Relaxed structures from a DFT study of the aqueous cleavage of the Ge-Ge bond of Ge(GeH3)(OH)2-GeH3 (a cluster model of germanium) by water; 6 further explicit waters

They can include metastable forms and fragments. Learned potentials proposed many of the starting structures.

The reactants' complex (3 Ge, 22 H and 9 O atoms, singlet), relaxed in B3LYP-D4 in a continuum of water:
34
pbc="F F F"
O -1.123 1.428 -0.445
Ge -1.317 -0.201 -1.254
O 0.056 -1.231 -0.609
Ge -3.312 -1.337 -0.419
Ge -0.928 0.274 -3.617
O 1.335 2.477 -0.753
O 1.677 2.35 2.023
O -0.277 -3.953 -0.623
O -0.843 1.35 2.3
O 2.68 -0.258 1.979
O 2.503 -0.049 -0.813
O 0.152 -1.263 2.146
H -1.164 1.381 0.541
H 0.955 -0.839 -0.779
H -4.526 -0.401 -0.56
H -3.101 -1.696 1.063
H -3.556 -2.62 -1.234
H -0.964 -1.044 -4.411
H -2.021 1.221 -4.145
H 0.453 0.937 -3.776
H 0.39 2.167 -0.729
H 1.367 3.217 -1.377
H 2.145 1.487 2.085
H 1.637 2.529 1.058
H -0.139 -2.975 -0.623
H -0.55 -4.158 0.282
H -1.396 1.825 2.937
H 0.041 1.803 2.302
H 1.814 -0.716 2.143
H 3.332 -0.69 2.551
H 2.196 0.883 -0.893
H 2.713 -0.149 0.141
H -0.296 -0.412 2.346
H 0.067 -1.334 1.165

The products' complex (3 Ge, 22 H and 9 O atoms, singlet), relaxed in B3LYP-D4 in a continuum of water:
34
pbc="F F F"
O -0.978 -1.005 -1.727
Ge 0.349 -1.01 -0.493
O 1.365 0.288 -1.228
Ge 1.46 -3.139 -0.097
Ge -3.06 -2.9 0.992
O 1.722 0.112 2.813
O 0.761 3.538 0.198
O -1.508 2.012 0.783
O 2.712 1.604 0.77
O 0.322 2.515 -2.389
O -2.225 1.489 -1.865
O -0.311 -0.383 1.061
H -1.573 -1.766 -1.62
H 1.945 0.719 -0.55
H 2.618 -2.871 0.875
H 0.44 -4.108 0.514
H 1.982 -3.659 -1.444
H -4.267 -3.822 1.245
H -3.54 -1.443 0.882
H -2.375 -3.316 -0.322
H -0.77 0.501 0.968
H 2.194 -0.718 2.98
H 1.494 2.938 0.459
H 0.651 3.363 -0.762
H -0.728 2.603 0.653
H -1.866 1.886 -0.128
H 3.67 1.746 0.799
H 2.482 1.075 1.577
H 0.725 1.665 -2.076
H 0.763 2.729 -3.225
H -1.904 0.559 -1.836
H -1.441 1.973 -2.204
H -2.059 -3.033 2.151
H 0.948 -0.141 2.248

An intermediate (3 Ge, 22 H and 9 O atoms, singlet), relaxed in B3LYP-D4 in a continuum of water:
34
pbc="F F F"
O 1.948 -0.233 0.75
Ge 1.054 0.687 -0.541
O 0.99 -0.603 -1.799
Ge 2.084 2.814 -1.121
Ge -1.322 0.382 -3.967
O -0.251 -2.795 -0.845
O -2.393 -1.004 -0.649
O -0.628 0.94 0.073
O 2.02 1.285 2.982
O 0.756 -2.364 1.488
O -1.054 -1.554 3.099
O -0.713 1.11 2.753
H 2.081 0.333 1.56
H 0.402 -0.311 -2.561
H 1.175 3.505 -2.146
H 3.468 2.517 -1.714
H 2.198 3.639 0.169
H -1.757 1.909 -4.166
H -2.71 -0.04 -3.267
H -1.789 -0.08 -5.425
H 0.262 -2.074 -1.305
H -0.094 -3.615 -1.338
H -1.787 -1.769 -0.752
H -2.576 -0.719 -1.565
H -1.257 0.208 -0.173
H -0.751 1.133 1.758
H -1.018 -0.563 3.034
H 2.329 2.188 2.81
H 1.275 -1.507 1.231
H 0.326 -2.661 0.612
H -1.945 -1.801 2.806
H 0 -2.069 2.128
H -1.361 1.758 3.068
H 1.036 1.351 3.017

An intermediate (3 Ge, 22 H and 9 O atoms, singlet), relaxed in B3LYP-D4 in a continuum of water:
34
pbc="F F F"
O 1.791 -0.089 0.274
Ge 0.542 0.589 -0.808
O 0.125 -0.719 -1.952
Ge 0.986 2.855 -1.581
Ge -1.416 0.817 -4.445
O -0.681 -3.007 -0.737
O -1.755 -1.514 1.287
O -1.026 0.653 0.261
O 1.422 0.729 2.859
O 1.522 -2.684 0.934
O 0.197 -1.71 3.206
O -0.703 2.29 2.22
H 1.691 0.498 1.933
H -0.366 -0.339 -2.752
H -0.358 3.424 -2.044
H 1.996 2.743 -2.727
H 1.557 3.621 -0.38
H -2.02 0.205 -5.794
H -0.638 2.011 -5.171
H -2.709 1.692 -4.098
H -0.449 -2.238 -1.317
H -1.033 -3.7 -1.314
H -1.483 -2.178 0.608
H -1.129 -1.641 2.041
H -1.344 -0.263 0.691
H -0.957 1.343 1.018
H 0.642 -0.83 3.26
H 2.234 0.987 3.322
H 1.698 -1.071 0.451
H 0.787 -2.978 0.353
H 0.103 -2.03 4.116
H 1.095 -2.51 1.801
H -0.439 3.172 1.915
H 0.123 1.87 2.568
